{"formula": "PtS2 (platinum disulphide)", "sg": "P-3m1", "case": "[1-100] axis strained uniaxially by -1.6%", "xc": "PBE+D3(BJ)", "mean transverse strain [%]": 0.739}
{"formula": "ordered Al0.2Sc0.8N", "sg": "I4/m", "case": "[001] axis strained uniaxially by +0.75%", "xc": "GGA-PBEsol", "mean transverse strain [%]": -0.159}
{"formula": "Nb2Si3C5", "sg": "R3m", "case": "+1% uniaxial strain along [0001]", "xc": "GGA-PBEsol", "mean transverse strain [%]": -0.216}
{"formula": "SrY2Si2", "sg": "P4mm", "case": "+2% uniaxial strain along [001]", "xc": "GGA-PBE", "mean transverse strain [%]": -0.678}